Simulation summary

We ran PBEsol on intermetallic Mo$_2$Ru (I4/mmm, tetragonal) and found that its formation energy from the elements is 0.2 eV atom⁻¹.